First-principles data

| Compound | Space group | Case | Functional | Remark | Result |
|---|---|---|---|---|---|
| ThBrCl | P21/m | - | HSE06+D3(BJ) | - | calculated band gap 0.00 eV |
| W2N | P63/mmc | neutral N vacancy, W-rich environment, 24 atoms per supercell | PET-OMat-S (machine-learned potential) | - | defect formation energy 2.02 eV |
| Zr4NbN5 | R-3m | neutral Zr vacancy (site 1 of 2), periodic cell with 30 atoms | DFT-PBEsol | doubtful: the average over energy may be far from the value at the Fermi level itself, and can even change the other way | D(E) averaged from about 0.4 eV below to about 0.4 eV above E_F 0.327 states/eV per atom |
| GaTeSiAs | P3m1 | two-dimensional structure, 3 layers thick | rev-vdW-DF2 | doubtful | electron affinity (EA) 4.83 eV |